Calculated properties

Within r2SCAN ΔSCF on r2SCAN+rVV10 geometries, a surface Ga atom (bonded to 4 O; 1.6 Å below the adsorbate-free surface's top heavy atom) beside the adsorbed product of the step O-H* + O-GaMe2* → (O)2GaMe* + CH4 (earlier: GaMe3 binds at O-H and loses Me as CH4) on amorphous InGaZnO4 with a surface OH density of 6.9 nm⁻² (coverage 0.86 per nm²) (remark: its lab check passed, but had no case like this; one small patch, and a learned potential made the glass; the surface is metastable, as it has a lower form; the product may have lower forms) is found to have a ΔBE(Ga 2p3/2) vs. the substrate peak of 0.22 eV, a Ga 2p3/2 BE shift from the substrate line (initial-state part only) of -0.12 eV and a relaxation contribution to the Ga 2p3/2 chemical shift with respect to the substrate peak of 0.34 eV.